DFT results

Hf2Pt2S2Te5Se (Cm) was studied in r2SCAN, where its electronic DOS in a window of about ±0.4 eV centered on the Fermi energy equals 0.213 states/eV per atom, its Hill-averaged shear modulus G_H equals 16.59 GPa, its modulus of elasticity (Hill average) equals 40.41 GPa, its ν_H equals 0.218, its speed of sound (longitudinal, polycrystalline) equals 2.406 km s⁻¹ and its polycrystalline transverse sound velocity equals 1.445 km s⁻¹.
Within HSE06, Ge1 Si3 (P-4m2) ((001) biaxial strain, ε = -0.75%) is found to have a computed bandgap of 0.88 eV.
Within PBEsol, Mg1 Pd1 Rh1 Y1 (F-43m) (keeping the MgYPdAu lattice) (remark: doubtful: the average over energy may be far from the value at the Fermi level itself, and can even change the other way) is found to have an electronic DOS in a window of about ±0.2 eV centered on the Fermi energy of 0.490 states/eV per atom.
Within HSE06, C2 Si1 Ti2 W1 (P63/mmc) is found to have an E_f of -0.64 eV/atom.
O6 Sc2 Sr3 (I4/mmm) was studied in PBEsol, where its cell volume per atom equals 14.8 A^3/atom.
Within PET-MAD-S 1.6 (machine-learned potential), Ca4RuIr3Ga2Si2 (Fmm2) is found to have a bulk modulus B_0 of 52 GPa.
Within PBEsol, MgHg2Zn2S5 (I-4m2) is found to have a stiffness matrix element C13 of 58.41 GPa, a stiffness matrix element C33 of 85.67 GPa, a stiffness matrix element C44 of 30.49 GPa, a ν_H of 0.353, a speed of sound (longitudinal, polycrystalline) of 4.215 km s⁻¹ and a polycrystalline transverse sound velocity of 2.011 km s⁻¹.
Al2 Ga3 N4 P1 (R3m) ((10-10) biaxial strain, ε = -1%) was studied in PBEsol, where its lowest zone-centre optic mode frequency (negative when imaginary) equals 61.69 1/cm.
Within HSE06, tetragonal Ag2CdI4 (I-42m) ((100) biaxial strain, ε = -1.2%) is found to have a computed bandgap of 2.95 eV.
As4 Mo1 Ta3 (C2) was studied in PBEsol (remark: without LO-TO splitting), where its maximum zone-center phonon frequency (no LO-TO splitting) equals 283 1/cm.
Zr2PdBi3 (P-4m2) was studied in HISS (remark: without LO-TO splitting), where its maximum zone-center phonon frequency (no LO-TO splitting) equals 172 1/cm.
Within r2SCAN, Mn3 N1 (P6322) (remark: not the ground state) is found to have a mass density of 6.449 g/cm^3, an average nearest-neighbor distance ⟨d_NN⟩ of 1.961 Å, an a of 4.852 Å, a length of lattice vector c of 4.518 Å and a mean bond length between the Mn site and its 2 nearest neighbours of 1.961 Å.